DFT results

WFe2 in P63/mmc, (11-20) surface by r2SCAN => specific surface energy 2.91 J/m^2
YSb3Te6(10-1) slab in #11 by r2SCAN => ionization potential (IP) 4.47 eV
Cu2CdGeTe2Se2(001) slab in #42 by r2SCAN => specific surface energy 0.31 J/m^2
LiCoMnO4 in P4322 by r2SCAN => formation enthalpy -1.93 eV per atom
MnNiAl2 in #123 by r2SCAN => bulk modulus B 111 GPa
zinc-blende Ge0.5Si0.5 by r²SCAN+rVV10 => volumetric mass density 3.95 g/cc, ΔE vs. competing phases 13 meV/atom, cohesive energy 4.43 eV per atom
ludwigite (Mg2FeO2(BO3)), transition: Néel by HSE06 fit to orders => paramagnetic Curie temperature θp by energy-mapping analysis with HSE06 -10 K
Mg2V4O9 in #15 by r²SCAN+U => formation enthalpy -2.64 eV per atom